## (100) SrPbZrTiO6 surface (I-4), 5.7 Å thick layer
PBE results
conduction band minimum below the vacuum level: 1.72 eV

## ZnTe (F-43m), (110) surface, 17.2 Å film
PBEsol results
conduction band minimum below the vacuum level: 3.55 eV
lab value: ZnTe (cubic, F-43m): electron affinity = 3.5 eV